Calculated properties

| Crystal | Symmetry | System | Functional | Remark | Result |
|---|---|---|---|---|---|
| titanium disilicide (TiSi2) | Fddd, No. 70 | Be impurity, chemical-potential range limited by precipitation of the pure elements or by vacancies forming spontaneously, without other compounds as competing phases | r2SCAN | not checked against measurements | equilibrium interstitial diffusion activation energy Q in the Ti-rich limit, measured from its lowest-energy site 1.98 eV; equilibrium interstitial diffusion activation energy Q in the Si-rich limit, measured from its lowest-energy site 1.38 eV |
| cubic scandium oxide | - | F at the O position next to N at the O position, ground-state structure at each charge state q | HSE06 | the supercell may bias an open shell's anisotropy; not checked against measurements | lowest of the three principal elastic dipole components, charge -1, Fermi level pinned to the VBM (positive = lattice dilation) 5.8 eV; second-largest principal value of the elastic dipole tensor Pij at q = -1 with the Fermi level at the valence band edge (positive sign for expansion) 7.8 eV; maximum eigenvalue of the elastic dipole tensor Pij for q = -1 and EF = E_VBM (positive = expansive) 9.7 eV |
| CF2 adsorbed on Ge(111)-(1×1)-H with monolayer H termination of the top Ge atoms | - | coverage 0.80 per nm², reacted: CHF2 (with H from the surface, on Ge) | ωB97M-V//r2SCAN+rVV10 | not checked against measurements; other products may be lower | reactive adsorption energy E_ads vs. gas-phase adsorbate (more negative = stronger binding) -2.51 eV |
| gallium nitride (GaN) | - | In at the Ga position next to Mn at the Ga position, charge +2, spin 1, about C1 symmetry, nucleus: N with 1 Mn at 1.82 Å and 3 Ga at 2.04 Å, 1.82 Å from the atom with the most spin, mean of 2 alike | HSE06 | - | atomic p spin population ρp (PAW sphere) -0.062 electrons |
| clean Rh(111) | - | ordered monolayer of the thiol C11H25NS (R-SH → RS* + ½ H2, R = 11-aminoundecyl), molecules packed at 5.36 per nm², 1 to a cell | optB88-vdW on rev-vdW-DF2 geometries | this kind of calculation missed its lab check; such changes were mostly too negative; noisy by about 0.05 eV | work function shift ΔΦ on coating -2.19 eV |
| zircon (ZrSiO4) | - | P interstitial defect, best-case growth conditions for incorporation, μ_P = 0 eV with the elemental standard state as zero | r2SCAN with HSE06 band edges | a lower state may be missing; not checked against measurements | formation energy at the VBM for charge state +1 3.41 eV; formation energy at the VBM for charge state 0 7.42 eV; formation energy at the VBM for charge state -1 11.22 eV; formation energy at the VBM for charge state -2 16.75 eV; formation energy at the VBM for charge state -3 21.38 eV; formation energy at the VBM for charge state -4 27.96 eV |
| a bilayer of HfSSe (S-Hf-Se from the bottom) in AbC BaC stacking | - | sites lettered from the bottom, anions in capitals | optB86b-vdW | not checked against measurements | computed energy gap 0.6 eV |
| clean W(110) | - | one impact of a neutral 50 eV Ar atom, approach at 30° from perpendicular, extrapolated incoming path passing two first-layer W atoms at 1.73 and 0.96 Å, target temperature 0 K, depth increasing inward from the highest host atom | r2SCAN molecular dynamics | one trajectory, not a mean | substrate kinetic energy Ek at 135.5 fs 8.59 eV; substrate kinetic energy Ek at 555.5 fs 6.68 eV |
| oxygen vacancy with incorporated selenium near the interface between amorphous Al2O3 and the amorphous InGaZnO4 beneath it | - | 0.2 Å deep in a-InGaZnO4, measured from interface 1 | HISS | one site in one model; a metastable level in HSE06; the passivant doesn't stay bonded at the defect; includes a wider rearrangement of the stack; its depth differs with its charge; the same calculation in HSE06 missed its lab check | Fermi level above the amorphous InGaZnO4 VBM at which charge states +5 and +4 have equal formation energy 1.25 eV |
| interstitial O near the interface of SiO2 on Si0.5Ge0.5(001) strained to Si | - | 0.9 Å into the Si0.5Ge0.5 from interface 2, bonded to 2 Si at charge 0, bonded to 2 Si at charge -2 | HSE06 | one site in one model; one charge is only metastable; the defect moves or rebonds away from this site; its depth differs with its charge; this method missed its lab check | thermodynamic charge transition level ε(0/-2) referenced to the Si0.5Ge0.5 valence band maximum 2.30 eV; thermodynamic transition level (0/-2), energy below the conduction band edge of Si0.5Ge0.5 -1.56 eV; Fermi level above the amorphous SiO2 VBM at which charge states 0 and -2 have equal formation energy 6.84 eV; (0/-2) charge transition level below the CBM of amorphous SiO2 0.63 eV |
| wurtzite AlN | P63mc | Hf on Al's site next to Ti on Al's site, charge +1, spin 1/2, about Cs symmetry, nucleus: Ti with 4 N at 1.94 to 2.08 Å, part of the defect and with the most spin | DD-PBE0 on HSE06 geometries | - | Voronoi atomic spin population ρ 0.821 electrons |
| isolated W adatom at the A step of stepped Ir(111) (square microfacet) | - | - | RPBE | the same calculation in r2SCAN+rVV10 missed its lab check on metal adatoms | ΔE_ads at the bottom of the step, from the free atom (negative for exothermic adsorption) -7.657 eV |
| bare m-WO3(001) surface | - | ordered monolayer of the carboxylic acid C8H8O2 (R-COOH → RCOO* + H*, R = benzyl, H* on a surface anion), molecules packed at 1.84 per nm², 1 to a cell | optB88-vdW on rev-vdW-DF2 geometries | not checked against measurements; protons moved, so the layer isn't quite the equation's product | ΔE_rxn per molecule (vs uncoated surface + gas, negative if favourable) -1.83 eV |
| gaseous IrI(CO) | - | name: carbonyliodoiridium | binary-encounter-Bethe (BEB) theory on G0W0 levels//ωB97X-D3(BJ) | not checked against measurements; a ground state's spin is unsure | total ionisation cross section σ_ion for 70 eV electrons 14.9 Å²; total ionisation cross section σ_ion for 100 eV electrons 14.3 Å²; total ionisation cross section σ_ion for 200 eV electrons 11.1 Å²; total ionisation cross section σ_ion for 500 eV electrons 6.51 Å²; total ionisation cross section σ_ion for 1000 eV electrons 3.94 Å² |
| Y2O3 | Ia-3 | bixbyite-type structure, in shear on (011) along [100], other stresses relaxed | r2SCAN | - | relative volume change at 21% shear strain -0.3 %; relative volume change at 22.8% shear strain -0.5 %; relative volume change at 24.5% shear strain -1.0 % |
| amorphous InGaZnO4 of low density (4.75 g/cm³) | - | O atom (neighbours Ga at 1.85 Å (which has 4 O), Ga at 1.91 Å (4 O), In at 2.32 Å (6 O); 3.11 Å from the defect) at an O vacancy with one H 4.1 Å away (charge 0; as H on metal; the missing O was bonded to 1 In and 2 Ga; the metals nearest to the vacant site are In at 1.7 Å, Ga at 2.3 Å, Zn at 2.3 Å, Zn at 3.8 Å and Ga at 3.8 Å) | LAK on r2SCAN geometries | a learned potential made the glass; this form is never the stable one in HSE06 | s-orbital spin population in the atom's PAW sphere 0.008 electrons; p-electron spin moment of the atom within its PAW sphere 0.057 electrons |
| the gas-phase abstraction Rh(Me-amd)(CO)2 + NH2 → Rh(CH3NC(CH3)NCH2)(CO)2 + NH3 | - | Me-amd: N,N'-dimethylacetamidinate | transition-state theory with Eckart tunneling on PW6B95-D3(BJ)//ωB97X-D3(BJ) | not checked against measurements; overstated, as the saddle lies below the reactants | log10 k at 100 °C (high-pressure limit, k in cm³ molecule⁻¹ s⁻¹) -12.2; log10 k at 200 °C (high-pressure limit, k in cm³ molecule⁻¹ s⁻¹) -12.7; log10 k at 300 °C (high-pressure limit, k in cm³ molecule⁻¹ s⁻¹) -12.9; log10 k at 400 °C (high-pressure limit, k in cm³ molecule⁻¹ s⁻¹) -13.0 |
| a-InGaZnO (In:Ga:Zn = 1:2:1) | - | Ga atom (bonded to 4 O; 3.70 Å from the defect) at an O vacancy holding one H (charge -1; as H on metal; the missing O was bonded to 1 In, 1 Ga and 1 Zn; nearest metals In at 1.6 Å, Zn at 1.9 Å, Ga at 2.1 Å, Ga at 3.1 Å and Ga at 3.3 Å) | HSE06 on r2SCAN geometries | such values missed their lab check; a learned potential made the glass; it may ionize in a larger cell; metals trap two of the electrons, and in HSE06 such forms are almost never as stable as charge +1; includes a lasting rearrangement of the glass | ⁷¹Ga quadrupole coupling constant (C_Q) 15.8 MHz |
| Si(111) with a single hydrogen atom chemisorbed on each first-layer silicon atom | - | etch step (*Si)3Si(CH3) + H2O(g) → (*Si)2Si(CH3)(OH) + *SiH (H2O breaking the Si-Si back bond), supercell cross-section 1.15 nm² | HSE06-D3(BJ)//r2SCAN+rVV10 | its k-points omit Γ, so the gap may be too wide | computed Eg of the thin slab before reaction, surface states included 1.85 eV; position of the slab's highest filled level prior to reaction, with the vacuum level set to zero -5.12 eV; lowest unoccupied orbital energy of the initial slab on the absolute vacuum scale -3.27 eV; computed E_gap (thin slab, incl. surface states, TS) 1.53 eV; computed band gap of the thin slab with adsorbed products, including surface states 1.92 eV |
| fluorinated rutile SnO2(110) (9.3 F/nm²) | - | reaction Sn* + 4 F* + 2 SiI4(g) → Sn vacancy + SnF2I2(g) + 2 SiFI3(g) at a top Sn atom (originally bonded to 5 O and 1 F), 1.29 nm^2 surface supercell | rev-vdW-DF2//r2SCAN+rVV10 | r2SCAN+rVV10 missed its lab check on which materials etch; sensitive to the slab's thickness | overall reaction energy, normalised to the number of atoms removed 2.29 eV |
| Ti-doped orthorhombic Pbcn Hf0.75Zr0.25O2 with 6.25% of cation sites doped | - | fully relaxed, single Hf23Zr7Ti2O64 SQS | PBEsol | not checked against measurements | smallest of the three pseudocubic lattice parameters 4.903 Å; length of the middle pseudocubic axis 5.176 Å; largest pseudocubic lattice parameter 5.688 Å |
| alpha-alumina | - | C at the O position next to Cl at the O position, ground-state structure at each charge state q | HSE06 | not checked against measurements | (+/0) defect level above the top of the valence band 3.55 eV; pressure derivative of the (+1/0) level position above the valence-band maximum 8 meV/GPa; shift per unit pressure of the (+1/0) trap depth measured from the conduction band edge, EC − ET 43 meV/GPa |
| gas-phase reaction Mo(N(CH3)2)4 + cyclo[NHSiH2NHSiH2] → Mo(NHSiH2NHSiH2N(CH3)2)(N(CH3)2)3 | - | second reactant: a molecular model of a silazane ring of two Si; surface modeled: silicon nitride | ωB97M-V on a saddle from the learned potential OrbMol-v2 | not checked against measurements; DFT didn't confirm this saddle; a structure keeps a stray imaginary mode | zero-point-exclusive TS energy relative to the reactants at infinite separation (S = 0 path, elementary step 2 of 2) -55.7 kJ mol⁻¹ |
| an In vacancy near the interface of Al2O3 on As-terminated In0.5Ga0.5As(001) | - | 2.3 Å into the In0.5Ga0.5As from interface 2, the lower As-terminated (001) face of In0.5Ga0.5As against Al2O3, at a site bonded to 4 As | HSE06 | one site in one model; one charge is only metastable; the defect moves or rebonds away from this site; this method missed its lab check | thermodynamic charge transition level ε(+1/0) referenced to the In0.5Ga0.5As valence band maximum 0.86 eV; thermodynamic transition level (+1/0), energy below the conduction band edge of In0.5Ga0.5As -0.34 eV; Fermi level above the amorphous Al2O3 VBM at which charge states +1 and 0 have equal formation energy 4.44 eV; (+1/0) charge transition level below the CBM of amorphous Al2O3 0.99 eV; thermodynamic charge transition level ε(0/-1) referenced to the In0.5Ga0.5As valence band maximum 0.86 eV; thermodynamic transition level (0/-1), energy below the conduction band edge of In0.5Ga0.5As -0.34 eV |